Q: What does r2SCAN+D3(BJ)-ATM give for monoclinic ordered MoSe1.25Te0.75 (#6)?
A: The energy of formation is -0.57 eV/atom.

Q: What does PBE+D3 give for hexagonal Ba2Ag2PBi (#187)?
A: The energy of formation is -0.66 eV/atom.

Task: estimate the r2SCAN+D3(BJ) result for CdSnSeTe (P-6m2).
Answer: energy of formation -0.16 eV/atom

Q: What does r²SCAN give for tetragonal ordered HgS0.6Se0.4 (#119)?
A: The energy of formation is -0.21 eV/atom.

Q: What does PET-OMAD-S (machine-learned potential) give for trigonal ordered Sn0.125Si0.875C (#156)?
A: The energy of formation is -0.07 eV/atom.

Task: estimate the DFT-LDA result for cubic ordered Sn0.5Ge0.5 (#216).
Answer: energy of formation 0.03 eV/atom

Task: estimate the revPBE result for orthorhombic ordered Ca0.5Sr0.5RuO3 (#44).
Answer: energy of formation -1.76 eV/atom

Q: What does SevenNet-l3i5 (machine-learned potential) give for hexagonal ordered Hf0.5Zr0.5FeSi (#189)?
A: The energy of formation is -0.75 eV/atom.